Simulation summary

A sheet of AuBr (P4_2/ncm) (2 layers) was studied in PBE+D3 (remark: doubtful), where its harmonic mean of the directional hole effective masses equals 0.551 m_e.
NaLiTaNbO6 (R3) was studied in revPBE (remark: doubtful), where its harmonic mean of the directional hole effective masses equals 2.352 m_e.
Within DFT-r2SCAN, TeMoO6 (P4cc) (remark: doubtful) is found to have a harmonic mean of the directional hole effective masses of 1.787 m_e.
MgZnSe2 (P3m1) was studied in PBEsol+D3(BJ), where its harmonic mean of the directional hole effective masses equals 0.329 m_e.
Within DFT-PBEsol, Li2BaMgAs2O8 (P-3) (remark: doubtful) is found to have a harmonic mean of the directional hole effective masses of 3.958 m_e.
Within DFT (LDA), GeH (P-3m1) is found to have a harmonic mean of the directional hole effective masses of 0.100 m_e.
Within DFT-PBEsol, NaLi3PbO4 (P-1) (remark: doubtful) is found to have a harmonic mean of the directional hole effective masses of 2.177 m_e.
Al7GaP2As6 (Imm2) was studied in DFT-PBEsol, where its harmonic mean of the directional hole effective masses equals 0.240 m_e and its ΔH_mix relative to Ga4PAs3 (Amm2) and Al4PAs3 (Amm2) equals 3.799 meV per atom.
Within PBE+D3(BJ), a sheet of W2SSe3 (P2/m) (2 layers) is found to have a harmonic mean of the directional hole effective masses of 1.193 m_e.
InScAl2O6 (R3) was studied in DFT-PBEsol (remark: doubtful), where its harmonic mean of the directional hole effective masses equals 4.891 m_e.
Within PBE+D3(BJ), In2SeS (P6_3mc) is found to have a harmonic mean of the directional hole effective masses of 0.202 m_e, an arithmetic mean of the Voigt and Reuss shear moduli of 14.82 GPa, a Young's modulus (Voigt–Reuss–Hill average) of 37.85 GPa, a single-crystal elastic constant C11 of 67.58 GPa and a single-crystal elastic constant C12 of 22.11 GPa.
AlGaS3 (R3c) was studied in DFT-PBEsol, where its harmonic mean of the directional hole effective masses equals 0.599 m_e, its arithmetic mean of the Voigt and Reuss shear moduli equals 45.89 GPa, its Young's modulus (Voigt–Reuss–Hill average) equals 119.6 GPa, its single-crystal elastic constant C11 equals 173.5 GPa, its single-crystal elastic constant C12 equals 78.49 GPa and its single-crystal elastic constant C13 equals 59.35 GPa.